DFT results

* antipolar o-Hf0.5Zr0.5O2 (001) film (Pbca, freestanding, 6 cation layers thick), indexed on a 10.0 × 5.2 × 5.1 Å cell, Hf and Zr in alternate planes, bare, doped with 1 Ge for Hf per 53 Å² cell, dopants in the outermost cation layer: one-shot HSE06 on r2SCAN+rVV10 orbitals and geometries (remark: the same calculation in r2SCAN+rVV10 missed its lab check) segregation energy from the film's middle (negative if favorable) -1.526 eV per Ge